DFT results

OFR2 run on Ag6InAl (space group P4/mmm) finished: density of electronic states g(E) within roughly 0.4 eV on either side of the Fermi level = 0.316 states/eV per atom